DFT results

Q: What does DFT (r2SCAN) give for the c-sodium tetraselenophosphate(110) surface?
A: The surface energy is 0.28 J/m2.

Q: What does DFT (r2SCAN) give for the (100) surface of HfSiO4 (I41/amd)?
A: The surface energy is 1.16 J/m2.

Q: What does DFT (r2SCAN) give for the Zn2AuInO4(10-17) surface (#166)?
A: The surface energy is 1.09 J/m2.

Task: estimate the DFT-PBEsol result for the Ta2CoB2(211) surface (#127).
Answer: surface energy 3.35 J/m2

Task: estimate the r²SCAN+rVV10 result for the Fr2Nd2MgCdPo6(013) surface (#38).
Answer: surface energy 0.35 J/m2

Q: What does DFT (r2SCAN) give for the LiCaNdF6(01-11) surface (#143)?
A: The surface energy is 0.72 J/m2.

Q: What does DFT (r2SCAN) give for the CsLi2As(312) surface (#141) (remark: perhaps lowered by a distortion)?
A: The surface energy is 0.28 J/m2.

Task: estimate the DFT (r2SCAN) result for the Ba4Mn2TiSnO11(100) surface (#131) (remark: may be polar).
Answer: surface energy 1.01 J/m2